DFT results

PBEsol with a finer k-mesh on r²SCAN+rVV10 geometries predicts that a ferroelectric o-phase (Pca21) ZrO₂ (001) layer between two grounded Pt (110) contacts (8 cation planes thick, fcc Pt strained to fit the film, abrupt single-domain model, polarization counted from cubic fluorite, polarized from bottom to top, with one O moved from the film's outermost layer into the electrode at the top interface, one per 80 Å², neutral cell) (remark: the same calculation in r2SCAN+rVV10 missed its lab check; the electrode is strained by up to 5.3%; an electrode reconstructed; the defect may be spread over several sites; includes a change in the film far from the defect) has an O transfer energy from the film into the electrode of 2.96 eV. rev-vdW-DF2 predicts that an ordered monolayer of the sulfonic acid C8H18O3S (R-SO3H → RSO3* + H*, R = octyl, H* on a surface anion) on bare wurtzite ZnO(10-10) (molecular coverage 2.39 nm⁻², 2 per periodic cell) has a number of gauche defects in the chains of 0 per cell, an average number of bonds to the surface of 2 per molecule and an avg. bond length, adsorbate O to substrate Zn of 2.01 angstrom.